DFT results

Q: What does DFT (r2SCAN) give for SnZr$_3$O$_8$ (I$\bar{4}$2m, no. 121)?
A: The separation between the STH level and the top of the valence band is 2.22 eV and the E$_{ST}$ (hole) is 0.633 eV.

Q: What does DFT (r2SCAN) give for Bi$_3$LiSi$_2$O$_9$ (P2$_1$/c, no. 14)?
A: The atomic volume is 15 Å³ per atom.

Task: estimate the r2SCAN+U result for Co$_2$YCa$_7$O$_{12}$ (R3, no. 146).
Answer: density 4.23 g/cm3

Task: estimate the DFT (r2SCAN) result for AgCuZnSnTe4 (I-4).
Answer: shear modulus of elasticity 19 GPa and tensile modulus 51 GPa